Calculated properties

formula & space group & system & lab value & theory & remark & result \\
\hline
ZnInAsTe & Pmn21 & - & - & r²SCAN+rVV10 & - & energy above competing phases 15 meV/atom \\
Cs$_2$Ag(10$\bar{1}$2) & P$\bar{3}$m1, #164 & - & - & r²SCAN+rVV10 & - & work function 1.89 eV \\
Li$_2$CrO$_4$ & R$\bar{3}$, #148 & - & - & r2SCAN & - & magnetic moment 0.00 μB per atom \\
Zn$_4$GeTe$_5$ & P3m1, #156 & - & - & r²SCAN+rVV10 & - & shear modulus 25 GPa; Young's modulus 64 GPa \\
Sc$_2$Hf$_3$B$_2$C$_4$ & R$\bar{3}$m, #166 & - & - & r2SCAN & - & volume 11.9 Å³ per atom \\
1T-CoSe$_2$ & - & - & - & r²SCAN+rVV10 & - & shear modulus 26 GPa; Young's modulus 69 GPa \\
Hf$_7$V$_9$Si$_8$ & P4mm, #99 & - & - & r2SCAN & - & bulk modulus 173 GPa \\
KBa14Bi6In6IO42 & R-3 & - & - & r²SCANh & - & calculated band gap 1.94 eV \\
Re$_3$Pt$_4$(0001) & P6$_3$/m, #176 & - & - & r2SCAN & - & surface energy 2.32 J/m² \\
LiBiO$_2$(OH)$_2$ & P2$_1$/c, #14 & - & - & r²SCAN+rVV10 & - & shear modulus 56 GPa; Young's modulus 138 GPa \\
BaPrAlO4 & P212121 & - & - & r2SCAN & - & formation energy -3.37 eV per atom \\
ThRu$_2$P$_2$ & Pnma, #62 & elements: metals & - & r²SCAN+rVV10 & another defect is cheaper & energy of the cheapest swap of two unlike atoms 6.97 eV \\
BaAl$_3$Si & P4/nmm, #129 & - & - & r2SCAN & - & formation energy -0.28 eV per atom \\
CdSc2S4 & Fd-3m & - & optical gap = 2.3 eV (spinel, optical absorption) & an optimally tuned hybrid with spin-orbit coupling & - & calculated band gap 2.40 eV \\
AlTe & C2/m, #12 & - & - & r²SCAN+rVV10 & - & formation energy -0.39 eV per atom \\
Li$_4$SrCu$_3$F$_{12}$ & Im$\bar{3}$, #204 & - & - & r2SCAN & - & mean surface energy of the equilibrium shape 0.65 J/m²; flatness of the equilibrium shape 1; elongation of the equilibrium shape 1; formation energy of a 5 nm particle -2.696 eV per atom \\
Ti$_6$Ru$_7$Al(14$\bar{5}$0) & R$\bar{3}$, #148 & - & - & r2SCAN & - & work function 4.59 eV \\
rock-salt MgSe & - & hydrogen interstitial & - & r²SCAN+rVV10, against HSE06's band edges & - & defect's donor level, below the conduction-band bottom 0.74 eV; defect's deepest level, from the nearer band edge 0.74 eV; formation energy of interstitial H⁺ at the valence-band top 0.71 eV \\
AgSc$_{15}$O$_{16}$(SeO$_3$)$_8$ & P1, #1 & - & - & r2SCAN & - & volume 13.5 Å³ per atom \\
2H-MoTe$_2$ & - & neutral vacancy on the molybdenum sublattice & - & r²SCAN+rVV10 & - & change of the net moment by a vacancy 4 μB \\
Cu$_2$SiTe$_3$ & Cmc2$_1$, #36 & - & - & HSE06 & - & magnetic moment 0.00 μB per atom \\
Sb4TeSe5 & P21/c & - & - & r²SCAN+rVV10 & - & calculated band gap 0.98 eV \\
GaGeTe & R$\bar{3}$m, #166 & - & - & r²SCAN+D4 & - & shear modulus 21 GPa; Young's modulus 52 GPa \\
La3IrO6 & R-3c & - & - & HSE06 & - & formation energy -2.80 eV per atom \\